crystal	system	functional	remark	ionization energy [eV]
Bi3SbTe6	two-dimensional crystal, isotropic in-plane strain of -3%	HSE06 hybrid DFT	-	5.14
Sb2SeTe2	two-dimensional crystal, uniaxial ε = -1.5% along the shortest lattice translation	PBE0@PBE	doubtful	5.41
cadmium(II) chloride	two-dimensional crystal	DFT (PBEsol)	-	7.89
PbZrBr6	sheet, -1.5% biaxial strain in its plane	r2SCAN meta-GGA	-	7.24
bismuth(III) telluride	two-dimensional crystal, uniaxial ε = +1% along the shortest lattice translation	HSE06@PBE	-	5.61
silver(I) bromide	two-dimensional crystal	vdW-DF	-	6.55
PtPdSe2S2	sheet, +0.8% biaxial strain in its plane	HSE06 hybrid DFT	doubtful: the cell may not be fully relaxed	6.17
Ge4SSeTe2	sheet	DFT (PBE)	-	4.41